- atomic H adsorbed on Co/Si-terminated CoSi(100) precovered with 3.8 CO per nm², 1.56 nm² cell: optB88-vdW//rev-vdW-DF2 (remark: the same calculation in rev-vdW-DF2 missed its lab check on clean surfaces) formation energy relative to H2(g) -0.18 eV
- Y_Hf + V_O complex at the (100)-plane 180° domain wall in Pca2₁ orthorhombic HfO2, with the tetragonal pattern kept and the polar layers in register, charge +1, defect at (0.5, 0, 0.5) and (0.25, -0.25, 0.75) of the non-polar parent's cell, 3-fold O site, one defect per 51 Å² of wall: r²SCAN+rVV10 (remark: not checked against measurements; uncorrected for its images' field, which can attract the wall) magnitude of the energy change of the defect from one domain to the other 0.150 eV
- amorphous In2O3, In atom (bonded to 5 O; 3.12 Å from the defect) at interstitial H (charge -1; as H on metal; nearest metals In at 1.8 Å, In at 2.0 Å, In at 3.1 Å, In at 3.4 Å and In at 3.4 Å): LAK on r²SCAN geometries (remark: such values missed their lab check, which had only other elements; a learned potential made the glass; usually not the lowest form at this charge; includes a lasting rearrangement of the glass) QCC C_Q for In-115 235 MHz
- amorphous InGaZnO4 (cooled at 270 K/ps), O atom (bonded to 2 In, 1 Ga and 1 Zn; 2.82 Å from the defect) at an O vacancy holding two H (charge +2; as one H on metal and a hydroxyl; the missing O was bonded to 2 Ga and 1 Zn; nearest metals Ga at 1.8 Å, Zn at 1.9 Å, Ga at 2.4 Å, In at 2.8 Å and Zn at 3.6 Å): HSE06 on r²SCAN geometries (remark: such values missed their lab check; a learned potential made the glass; includes a lasting rearrangement of the glass) ¹⁷O quadrupolar coupling constant C_Q 2.39 MHz
- amorphous indium gallium zinc oxide with an atomic ratio of In:Ga:Zn = 2:1:2, Zn atom (neighbours O at 1.97, 2.01, 2.03 and 2.10 Å; H at 1.83 Å; nearest metal Zn at 2.85 Å; 1.83 Å from the defect) at interstitial H (charge -1; as H on metal; nearest metals Zn at 1.8 Å, In at 1.9 Å, Zn at 2.4 Å, In at 3.3 Å and Zn at 3.4 Å): LAK on r²SCAN geometries (remark: such values missed their lab check; a learned potential made the glass; usually not the lowest form at this charge) ⁶⁷Zn quadrupolar coupling constant C_Q 15.5 MHz, quadrupolar asymmetry parameter η_Q 0.60
- gas-phase dissociation Se(iPr) → Se + iPr: CCSD(T)//ωB97X-D3(BJ) (remark: not checked against measurements) bond dissociation energy at 0 K 2.53 eV
- pair of neutral Mn and Ni atoms in vacuum, lowest electronic state found, head-on collision, by centre-of-mass energy: scalar-relativistic MP2 (remark: not checked against measurements; less sure, as one determinant describes the pair poorly) classical turning point at 1 eV 1.808 angstrom, classical turning point at 3 eV 1.555 angstrom, classical turning point at 1000 eV 0.519 angstrom
- low-cristobalite SiO2(101) (single-silanol coverage: 4.9 nm⁻²), band of the antisymmetric deformation of CH3 bonded to N (the lower in wavenumber of 2 such; one mode per cell) at the reacting site after the step O-Hf(C5H5)(NMe2)2* → O-HfH(C5H5)(NMe2)* + MeN=CH2 (earlier: HfCp(NMe2)3 binds at O-H and loses NMe2 as HNMe2), 1.6 nm² cell: DFT (PBEsol) (remark: not checked against measurements; the product may have lower forms; rough, from few k-points) IR intensity per cell summed over both in-plane directions 7.0 km/mol